ordered CuS₀.₂₅Se₀.₂₅Te₀.₅ (P3m1), biaxially strained by +3% in the (10-10) plane, cell otherwise fixed by PBEsol → lowest ω_opt(Γ) (< 0 if imaginary) 36.96 cm-1